Simulation summary

* Zr2CoNi9 (P4/mmm): DFT (r2SCAN) states at the Fermi level 0.74 per eV per atom
* Tl₂TiBr₂Cl₄ (C2/m, No. 12): r2SCAN+rVV10 nearest neighbours (Ti–Cl) 2.33 Å, nearest neighbours (Ti–Br) 2.53 Å, nearest neighbours (Tl–Br) 3.41 Å